1. Rh8Sn in I4/mmm, (100) surface, 8.1 Å film: HSE06 (remark: doubtful: it includes the strain energy of another functional's geometry) surface energy per unit area 2.25 J m-2
2. (001)-oriented Ru6Ti5As surface in Immm, thickness t = 6.4 Å: BEEF-vdW (remark: doubtful: it includes the strain energy of another functional's geometry) surface energy per unit area 2.70 J m-2
3. (110)-oriented CrMo2W surface in P4/mmm, thickness t = 8.7 Å: HSE06 (remark: doubtful: it includes the strain energy of another functional's geometry) surface energy per unit area 3.46 J m-2
4. Sc2CrF8 in C2/m, (110) surface, 15.3 Å film: HSE06 surface energy per unit area 0.60 J m-2
5. bcc Fe in Im-3m, (110) surface, 9.9 Å film: MEAM (force field) surface energy per unit area 2.35 J m-2; vs lab value: Fe (Im-3m): mean surface energy = 2.1 J/m² (generally measured just below the melting point)
6. Pd3Ge4 in R-3m, (11-20) surface, 9.8 Å film: LDA (remark: doubtful: it includes the strain energy of another functional's geometry) surface energy per unit area 1.20 J m-2
7. (001)-oriented Sn2Se3 surface in Pnma, thickness t = 7.1 Å: PBEsol surface energy per unit area 0.12 J m-2
8. (110)-oriented MgAgAs-type PtLuSb surface, thickness t = 13.7 Å: HSE06 (remark: doubtful: it includes the strain energy of another functional's geometry) surface energy per unit area 1.30 J m-2
9. Pb4SSeTe2 in C2/m, (010) surface, 8.8 Å film: r²SCAN surface energy per unit area 0.27 J m-2
10. (010)-oriented Cu3Co3Ta2 surface in Cm, thickness t = 9.0 Å: r²SCAN (remark: doubtful: it includes the strain energy of another functional's geometry) surface energy per unit area 2.73 J m-2
11. (110)-oriented Zn2Ca3Ge4 surface in C2/m, thickness t = 11.7 Å: PET-OMAD-S (machine-learned potential) surface energy per unit area 0.75 J m-2
12. Sr2AgBi in Fm-3m, (110) surface, 8.4 Å film: TM (remark: doubtful: it includes the strain energy of another functional's geometry) surface energy per unit area 0.63 J m-2
13. CaBiS2Cl in C2/m, (100) surface, 6.6 Å film: BEEF-vdW (remark: doubtful: it includes the strain energy of another functional's geometry) surface energy per unit area 0.42 J m-2
14. (100)-oriented Nb6Ta surface in I4/mmm, thickness t = 4.9 Å: SevenNet-0 (machine-learned potential) surface energy per unit area 2.61 J m-2
15. PdNi3 in R-3m, (10-10) surface, 3.7 Å film: PBEsol surface energy per unit area 2.28 J m-2
16. In2Ga2S3Se3 in C2, (100) surface, 19.0 Å film: PET-OMAD-S (machine-learned potential) surface energy per unit area 0.30 J m-2
17. (100)-oriented La4BBrCl4 surface in C2/m, thickness t = 8.6 Å: MS-PBEl (remark: doubtful: it includes the strain energy of another functional's geometry) surface energy per unit area 0.06 J m-2
18. MgCo4Ga3 in R-3m, (11-20) surface, 4.0 Å film: HSE06 (remark: doubtful: it includes the strain energy of another functional's geometry) surface energy per unit area 0.68 J m-2
19. Fe6Ga in R-3m, (0001) surface, 17.1 Å film: HISS (remark: doubtful: it includes the strain energy of another functional's geometry) surface energy per unit area 2.28 J m-2
20. (11-20)-oriented FeCN2 surface in P6_3/mmc, thickness t = 7.6 Å: PBEsol (remark: not the ground state) surface energy per unit area 0.52 J m-2
21. La2NiZnO6 in R-3, (11-20) surface, 11.0 Å film: PBEsol surface energy per unit area 1.18 J m-2
22. (001)-oriented AgHfSc surface in Pnma, thickness t = 12.0 Å: LDA (remark: doubtful: it includes the strain energy of another functional's geometry) surface energy per unit area 2.46 J m-2
23. HfCoAl2 in Cmcm, (001) surface, 16.5 Å film: HSE06 (remark: doubtful: it includes the strain energy of another functional's geometry) surface energy per unit area 2.19 J m-2
24. Ca2PtAu in P21/m, (010) surface, 4.4 Å film: r²SCAN+SOC (remark: doubtful: it includes the strain energy of another functional's geometry) surface energy per unit area 0.93 J m-2
25. UPS in P4/nmm, (100) surface, 11.1 Å film: MACE-MPA-0 (machine-learned potential) surface energy per unit area 1.16 J m-2
26. (001)-oriented AlTi2O5 surface in Cmcm, thickness t = 9.7 Å: SevenNet-0 (machine-learned potential) surface energy per unit area 0.86 J m-2
27. (11-20)-oriented AlInAs2 surface in P3m1, thickness t = 16.6 Å: PBEsol surface energy per unit area 0.56 J m-2
28. BaMn3As3 in P63/m, (0001) surface, 6.1 Å film: r²SCAN (remark: doubtful) surface energy per unit area 0.69 J m-2
29. (010)-oriented CrAgSrTe3 surface in P2_1/m, thickness t = 8.4 Å: PET-OMat-S (machine-learned potential) surface energy per unit area 0.41 J m-2
30. (001)-oriented Zn5Cu4Ba2 surface in C2/m, thickness t = 6.2 Å: HSE06 (remark: doubtful: it includes the strain energy of another functional's geometry) surface energy per unit area 0.64 J m-2
31. (110)-oriented AlNiS2 surface in I-42d, thickness t = 5.5 Å: PBEsol surface energy per unit area 0.52 J m-2
32. (100)-oriented Tl2PdBr2Cl4 surface in I4/mmm, thickness t = 10.4 Å: vdW-DF-C09 (remark: doubtful: it includes the strain energy of another functional's geometry) surface energy per unit area 0.27 J m-2